Calculated properties

formula & case & method & remark & mean distance from H to 2 Sc neighbours (for the defect's H) [Å] \\
\hline
cubic scandium oxide & complex of a vacant O site and the H interstitial, q = 0, point group C1 & RPBE at r²SCAN's lattice & the H fills the vacancy & 2.108 \\